First-principles data

| crystal | space group | case | method | result |
|---|---|---|---|---|
| Ag2CsF5 | I41md | bands: r2scan | r²SCAN | bandwidth W of the frontier d states 1.74 eV; maximum hopping amplitude t_max of the frontier d bands 0.229 eV; energy spread of the frontier d-orbital levels 0.60 eV |
| AuRbCl2 | I4/mcm | - | r²SCAN+rVV10 | cell volume per atom 28.8 A^3/atom |
| Bi2O2S | Pnma | - | r²SCAN+D4 | ΔH_f -1.09 eV per atom |
| Lu2Se3 | Pbcn | - | HSE | calculated smallest direct band-gap energy E_g,dir 2.70 eV |
| CrFeCoO4 | Imma | - | r²SCAN+U | cell volume per atom 10.4 A^3/atom |
| NaBiC2O6 | P-42m | - | r²SCAN | cell volume per atom 17.3 A^3/atom |
| FeFrF3 | C2 | - | r²SCAN+U | magnetic moment per atom 0.00 μB/atom |
| MnBaSi | P4/nmm | - | r²SCAN | ΔH_f -0.42 eV per atom |
| Li4Rh3Ge | Pmn21 | - | r²SCAN | magnetic moment per atom 0.00 μB/atom |
| CrInF3 | P3121 | - | r²SCAN+U+rVV10 | max. atomic moment 3.10 Bohr magnetons; μ_0M 0.62 T; energy of the lowest non-ferromagnetic order relative to the ferromagnetic state 1.6 meV per magnetic atom |
| IrCaBO5 | C2/c | - | r²SCAN | max. atomic moment 0.51 Bohr magnetons; μ_0M 0.00 T; modulus of the electron spin polarization P(E_F) 0.0 %; energy of the lowest non-ferromagnetic order relative to the ferromagnetic state -11 meV per magnetic atom |
| cubic perovskite MgAgF3 | Pm-3m | - | GGA-PBE | magnetic moment per atom 0.00 μB/atom |